We ran LAK on r²SCAN geometries on an O atom (bonded to 1 In and 2 Zn; 2.33 Å from the defect) at an O vacancy holding one H (charge -1; as H on metal; the missing O was bonded to 1 In, 1 Ga and 1 Zn; nearest metals Ga at 1.8 Å, Zn at 2.1 Å, In at 2.6 Å, Zn at 2.7 Å and Zn at 3.3 Å) in InGaZnO₄ in the amorphous state (remark: such values missed their lab check; a learned potential made the glass; it may ionize in a larger cell; metals trap two of the electrons, and in HSE06 such forms are almost never as stable as charge +1; includes a lasting rearrangement of the glass) and found that its ¹⁷O C_Q is 1.73 MHz.